[r2SCAN-D4/SMD//B3LYP-D4] aqueous reaction with reactants NH2OH and SiH2(OH)(PH2) and products SiH2(OH)(ONH2) and PH3, purely implicit solvation in pure water, undissociated molecules at 1 M (remark: checked against only a few measurements): Gibbs energy of reaction at 25 °C = -72.3 kJ/mol
[PBE0-D3(BJ)/SMD//B3LYP-D4] aqueous reaction with reactants SiF3(SiH2PH2) and H2O2 and products SiF3(OSiH2PH2) and H2O, purely implicit solvation in pure water, undissociated molecules at 1 M (remark: checked against only a few measurements): Gibbs energy of reaction at 25 °C = -512.5 kJ/mol